compound; space group; system; method; remark; result
monoclinic SrPt2As2(010); P2_1/c; film 8.9 angstroms in thickness; mBEEF; doubtful: the cells may differ in a second way, such as a distortion that only some of them made, so their differences needn't come from the stated change; mean density of states in a window of roughly ±0.4 eV centred on EF 0.448 states/eV per atom
monoclinic NiPd5C2; C2; -; GGA-PBEsol; -; average volume per atom 12.3 A^3/atom
orthorhombic Ba5InGa2; Fmmm; Sn substituting for Ga, 1 in every 8 substituted; HSE; -; mean density of states in a window of roughly ±0.4 eV centred on EF 0.850 states/eV per atom
hexagonal SrCuGe(11-20); P-6m2; film 6.2 angstroms in thickness; r²SCAN+D3(BJ)+SOC; doubtful: it includes the strain energy of another functional's geometry; surface formation energy 1.15 J m⁻²
tetragonal Sc5Bi4Te; I4/m; -; r²SCAN; -; formation energy -0.96 eV atom⁻¹
CaPtH4; Immm; (001) surface, 10.2 Å film; HISS; -; computed band-gap energy 2.86 eV
RbMgCrF6; P312; -; SevenNet-0 (machine-learned potential); -; lowest optical phonon frequency at Γ (imaginary shown as negative) 69.07 cm⁻¹
hexagonal ZrNbRuC; P-6m2; W substituting for Nb, 1 in every 8 substituted; r²SCAN; -; "a 3.136 Å; unit-cell edge length c 13.66 Å; avg. dopant–NN distance (3 neighbors) 2.111 Å; relative variation of the volume per atom -0.472 %"
rhombohedral InAl2B2As5; R3m; Ge substituting for As (site 3 of 5), 1 in every 15 substituted; DFT-LDA; -; computed electronic gap between occupied and empty levels 0.000 eV
monoclinic ordered Hg0.125Zn0.875S0.875Te0.125; Pm; Ag substituting for Zn (site 7 of 7), 1 in every 14 substituted; DFT-LDA; doubtful: it includes the strain energy of another functional's geometry; substitutional energy 1.52 eV
trigonal ZrOsAs; P31m; Sb substituting for As (next to 6 Os and 3 Zr), 1 in every 9 substituted; GGA-PBEsol; -; substitutional energy 1.12 eV
cubic Cr4SnSe8; F-43m; neutral Sn antisite on the Cr site, 26-atom supercell; DFT-LDA; -; "mean density of states in a window of roughly ±0.4 eV centred on EF 0.299 states/eV per atom; DOS spin polarization near EF 41.90 %; net spin magnetic moment per cell 19.75 μB; max. atomic spin moment ms 3.192 μB"